Computed values

migration of the H atom deeper into Rh at its (100) surface, H areal density 1.7 nm⁻², initial state: most stable surface site, final state: most stable subsurface site no deeper than 2.15 Å, no tunneling by rev-vdW-DF2 + harmonic transition-state theory -> log10 of the rate coefficient in 1/s at 200 °C -0.1, log10 of the rate coefficient in 1/s at 300 °C 2.2, log10 of the rate coefficient in 1/s at 400 °C 3.8